Simulation summary

vdW-DF-cx gives Cu$_3$Ti (space group P4/mmm) (remark: doubtful) a DOS within ~0.4 eV of E$_F$ of 1.327 states/eV per atom, a spin polarization around the Fermi energy of 14.44 % and a largest local magnetic moment (spin contribution) of 0.587 Bohr magnetons. MACE-MPA-0 (machine-learned potential) predicts that MgCd2S3 (space group Immm) has a volume of 19.9 A^3/atom.